ZrSnS2Te2 (Pm), 2D slab, thickness 1 layer
functional: r²SCAN+D3(BJ)
formation energy: -0.78 eV/atom

NbVS6 (P-1)
functional: LDA
remark: doubtful: it includes the strain energy of another functional's geometry
formation energy: -0.91 eV/atom

Mg3CdPt6Si2 (R3m)
functional: r2SCAN
formation energy: -0.79 eV/atom

RbTl3Ta2S2Br10 (Pmm2)
functional: PET-MAD-S 1.6 (machine-learned potential)
formation energy: -1.27 eV/atom